formula & symmetry & case & theory & remark & Huang Rhys factor (charge 0, from the geometry of charge +1) \\
\hline
α-quartz silica & #154 & H$_\text{i}$-S$_\text{O}$ complex, net spin 0 μB at charge +1 and 1 μB at charge 0, in a metastable form at charge 0 & DFT-HSE06 & one charge is never the lowest (negative U); one vibration describes it poorly; from an extrapolated curve; such values missed their lab check & 43 \\